Crystal  System  Functional  Remark  log10 of the surface reaction rate constant in s⁻¹, starting from the adsorbed state, at 100 °C  log10 of the surface reaction rate constant in s⁻¹, starting from the adsorbed state, at 200 °C  log10 of the surface reaction rate constant in s⁻¹, starting from the adsorbed state, at 300 °C  log10 of the surface reaction rate constant in s⁻¹, starting from the adsorbed state, at 400 °C
hydroxylated rutile SnO₂(110) with 4.7 terminal OH and 4.7 bridging OH per nm²  reaction O-H* + GaCl3 → O-GaCl2* + HCl (first ligand exchange), 1.29 nm² surface cell  transition-state theory on RPBE//r²SCAN+rVV10  r2SCAN+rVV10 missed its lab check on barriers; a lower path may exist; other bonds change too; sensitive to the slab's thickness  0.8  3.4  5.1  6.3